Simulation summary

At the HSE06 hybrid DFT level, As on C's site next to interstitial C in C (Fd-3m) (charge 0, spin 1/2, about Cs symmetry, nucleus: C with 4 C at 1.45 to 1.58 Å, 2.22 Å from the atom with the most spin, mean of 2 alike) (remark: its atoms moved far from the named sites) shows an isotropic ¹³C hyperfine coupling constant of 66.4 MHz, a dipolar part of the ¹³C hyperfine interaction, (A∥ − A_iso)/2 of 5.50 MHz, a spin density integrated over the atom's Voronoi cell of 0.041 electrons, an integrated s spin density inside the atomic PAW sphere of 0.009 electrons and a l = 1 component of the spin population in the atom's PAW sphere of 0.025 electrons.
According to HSE06 hybrid DFT, the Mg-C pair (Mg_Si–C_Si) in 4H-silicon carbide (4H polytype, charge -1, spin 1/2, on the quasi-cubic site of Si and the quasi-cubic site of Si, about C1 symmetry, nucleus: C with 4 Si at 1.88 to 1.90 Å, 2.91 Å from the atom with the most spin) has an isotropic ¹³C hyperfine coupling constant of 12.5 MHz, a dipolar part of the ¹³C hyperfine interaction, (A∥ − A_iso)/2 of 4.68 MHz, a spin density integrated over the atom's Voronoi cell of 0.041 electrons, an integrated s spin density inside the atomic PAW sphere of 0.003 electrons and a l = 1 component of the spin population in the atom's PAW sphere of 0.024 electrons.